Calculated properties

Task: estimate the rigid-ion Morse (force field) result for Zn$_{3}$Mg$_{4}$O$_{7}$ [R-3m].
Answer: lowest optical phonon at the zone centre (negative if imaginary) 74.54 cm⁻¹

Q: What does GLLB-SC give for IrN$_{2}$ [P2$_{1}$/c] (+1% uniaxial strain along [010])?
A: The hole mass (harmonic mean over directions) is 0.420 m_e.

Q: What does HSE give for GaAlLi$_{2}$Te$_{4}$ [Pc]?
A: The density is 4.306 g/cm³, the mean distance to the nearest neighbour is 2.657 Å, the lattice constant a is 7.434 Å, the lattice constant b is 8.999 Å, the lattice constant c is 7.431 Å and the β of the conventional cell is 105.5 °.

Task: estimate the r²SCAN result for MoTiSi$_{6}$C$_{8}$ [R3m].
Answer: lattice constant a 3.109 Å, lattice constant c 63.00 Å, density 3.857 g/cm³, mean distance to the nearest neighbour 1.906 Å, shortest distance from Ti to its first shell of neighbours 1.980 Å and longest distance from Ti to its first shell of neighbours 2.110 Å

Task: estimate the r2SCAN+rVV10 result for Sn$_{3}$InNi$_{2}$ [P-4m2].
Answer: volume 19.5 Å³/atom

Task: estimate the GGA-PBEsol result for InNaP [P-1].
Answer: formation energy -0.29 eV/atom

Task: estimate the PET-OMat-S (machine-learned potential) result for CePt [Cmcm].
Answer: formation energy -1.08 eV/atom
Measurements on CePt (Cmcm) find a formation enthalpy of -207.6 kJ/mol (298 K, high temperature calorimetry).

Q: What does HSE give for Ni2SnCuIn2 [P-6m2]?
A: The calculated band gap is 0.00 eV.

Task: estimate the non-SCC DFTB (tight binding) result for low quartz (SiO$_{2}$) (+1.5% shear strain between [0001] and [11-20]).
Answer: energy relative to the unstrained cell 0.407 meV/atom and shear stress 0.706 GPa

Task: estimate the GGA-PBEsol result for RhIrBaO$_{6}$ [P312] (at 4 GPa) (remark: doubtful: the average over energy may be far from the value at the Fermi level itself, and can even change the other way).
Answer: density of states within about 0.2 eV of the Fermi level 0.640 states/eV per atom

Task: estimate the PET-OMat-S (machine-learned potential) result for Ti$_{4}$Se$_{3}$S [C2].
Answer: volume 16.7 Å³/atom

Q: What does HSE give for Mg$_{5}$STe$_{4}$ [Imm2]?
A: The calculated band gap is 2.86 eV.

Task: estimate the PET-OMAD-S (machine-learned potential) result for PdIn2Br4Cl2 [I4/mmm].
Answer: volume 26.4 Å³/atom

Task: estimate the GGA-PBEsol result for BaMg2Si2O7 [C2/c] (+3% biaxial strain in the (001) plane).
Answer: lowest optical phonon at the zone centre (negative if imaginary) 45.98 cm⁻¹

Q: What does B1WC give for Y$_{4}$CuAg$_{3}$Te$_{8}$ [P-4] (on the lattice of Ag3CuIn4Te8)?
A: The calculated band gap is 2.20 eV.

Q: What does rVV10 give for Pd$_{2}$HfSe$_{6}$ [C2/m]?
A: The formation energy is -0.54 eV/atom.

Task: estimate the GGA-PBEsol result for MoTi$_{2}$Zr$_{2}$C$_{4}$ [Cm] (-4.5% biaxial strain in the (001) plane).
Answer: density of states within about 0.2 eV of the Fermi level 0.454 states/eV per atom, energy relative to the unstrained cell 83.25 meV/atom and mean in-plane stress, positive in tension -25.60 GPa

Task: estimate the SCAN+rVV10 result for Bi$_{3}$Be$_{4}$Na [R-3m].
Answer: density of states within about 0.2 eV of the Fermi level 0.123 states/eV per atom

Task: estimate the HSE12s result for TaFeBa$_{2}$O$_{6}$ [P4/mmm] (-0.8% biaxial strain in the (001) plane) (remark: not the ground state).
Answer: largest spin moment on one atom 4.342 μB

Task: estimate the PET-OMAD-S (machine-learned potential) result for Ta4Pt5Pd [P4/mmm] (+4.5% uniaxial strain along [100]).
Answer: energy relative to the unstrained cell 21.42 meV/atom and uniaxial stress, positive in tension 8.111 GPa

Q: What does GGA-PBEsol give for Cu$_{2}$MoB$_{4}$ [Immm] (+2.25% uniaxial strain along [010])?
A: The density of states within about 0.2 eV of the Fermi level is 0.557 states/eV per atom, the energy relative to the unstrained cell is 3.202 meV/atom and the uniaxial stress, positive in tension is 5.623 GPa.

Q: What does HSE give for Cr$_{2}$Mg$_{2}$O$_{7}$ [C2/m] (spins up-up-down)?
A: The net magnetic moment is 0.06 μB/atom.

Q: What does LDA give for ZrTi$_{2}$Se$_{2}$Te$_{4}$ [P3m1] (remark: doubtful: it includes the strain energy of another functional's geometry)?
A: The formation energy is -0.72 eV/atom.

Task: estimate the AM05 result for Al$_{2}$In$_{3}$P$_{3}$As$_{2}$ [Cm].
Answer: hole mass (harmonic mean over directions) 0.193 m_e

Task: estimate the PET-MAD-S 1.6 (machine-learned potential) result for Al$_{6}$N$_{3}$As$_{2}$Sb [Cm].
Answer: formation energy -0.66 eV/atom

Task: estimate the LAK result for InSb [Cmcm] (+1% biaxial strain in the (100) plane).
Answer: density of states within about 0.4 eV of the Fermi level 0.369 states/eV per atom

Task: estimate the PET-OMat-S (machine-learned potential) result for Ni$_{4}$FeY [F-43m].
Answer: volume 13.5 Å³/atom

Task: estimate the HSE03 result for Cd$_{5}$S$_{4}$Se [I4/m] (+2% uniaxial strain along [001], other dimensions held).
Answer: onset of strong absorption (10 per μm) 2.917 eV, reflectance at 589 nm 26.42 %, refractive index at 589 nm 3.115, extinction coefficient at 589 nm 0.011, refractive index at 193 nm 1.593 and extinction coefficient at 193 nm 1.930

Q: What does MACE-MPA-0 (machine-learned potential) give for CoWSc [Imma]?
A: The formation energy is -0.08 eV/atom.

Task: estimate the GGA-PBEsol result for CoFeVTi [F-43m] (-0.8% biaxial strain in the (001) plane).
Answer: density of states within about 0.2 eV of the Fermi level 0.965 states/eV per atom, mean Fermi velocity 2.340 10⁵ m/s, spin polarisation near the Fermi level 56.69 %, largest spin moment on one atom 1.024 μB, energy relative to the unstrained cell 1.639 meV/atom and mean in-plane stress, positive in tension -2.241 GPa

Task: estimate the MS-B86bl result for CaK$_{2}$Cl$_{4}$ [I4/mmm].
Answer: mean electron effective mass 0.50 m_e

Q: What does HSE give for CdPbSSe [R3m]?
A: The calculated band gap is 1.19 eV.